formula & symmetry & functional & result \\
\hline
Y4GaS3 & I4/mmm & r2SCAN & CIELAB lightness L* 69; CIELAB a* 4; colour coordinate b* 8; chroma (C*ab) 9 \\
Sc₄P₃S & Cmmm, orthorhombic & r2SCAN & CIELAB lightness L* 66; CIELAB a* -2; colour coordinate b* -3; chroma (C*ab) 4 \\
Y₆CdSi₂S₁₄ & P3, trigonal & r2SCAN & volume per atom 21.0 A^3/atom \\
Y₃ZnAl₂ & P3̄m1, trigonal & r2SCAN & volume per atom 23.2 A^3/atom \\
La₃Ni₇Si₄ & C2/m, monoclinic & r2SCAN & Si 3p PDOS per atom integrated over occupied states 3.1; band center ε_3p − EF of occupied Si states -3.50 eV \\
SrAlSi2 & P-3m1 & r2SCAN & R(450 nm) 42 %; R(550 nm) 41 %; R(633 nm) 40 %; R(650 nm) 40 % \\
CePd₂Ga₂ & P4/nmm, tetragonal & r2SCAN & Ce 5d PDOS per atom integrated over occupied states 2.0; band center ε_5d − EF of occupied Ce states -2.44 eV; Ce 4f PDOS per atom integrated over occupied states 1.1; band center ε_4f − EF of occupied Ce states -0.35 eV; Pd 4d PDOS per atom integrated over occupied states 9.2; band center ε_4d − EF of occupied Pd states -3.48 eV \\
CaPb(CO₃)₂ & R3̄, rhombohedral & r2SCAN shifted to the HSE06 gap + SOC & direct absorption onset at α = 1 μm⁻¹ 5.19 eV; theoretical blueshift of the absorption onset from the bandgap 0.15 eV; direct absorption onset at α = 10 μm⁻¹ 5.19 eV; optical absorption coefficient for vertical transitions at a wavelength of 589 nm 0.00 per μm; ideal PCE at 0.5 μm absorber thickness (direct transitions only) 0.0 % \\
C₁₄H₁₂BF₂NO₂ & Cc, monoclinic & r2SCAN+rVV10 & effective electron mass at 11° to the [101̄] direction 6.0 m_0; effective electron mass at 15° to the [101] direction 20 m_0; effective mass of electrons along the crystallographic b axis 23 m_0 \\
ZnMn₃O(PO₄)₃ & P2₁/m, monoclinic & r2SCAN+U & ΔE_hull 61 meV per atom; density 3.67 g/cm^3 \\
Na2Nb2Se3S & P3m1 & r2SCAN & volume per atom 19.8 A^3/atom \\
Th3Ni2B2C3 & I4/mmm & r2SCAN & EFG Vzz (Ni) 4.19 ×10²¹ V/m²; quadrupole asymmetry parameter for nickel 0.00; magnitude of the Ni quadrupole coupling constant 16.4 MHz; highest nuclear quadrupole resonance frequency of nickel 8.20 MHz; EFG Vzz (B) -1.39 ×10²¹ V/m²; quadrupole asymmetry parameter for boron 0.00 \\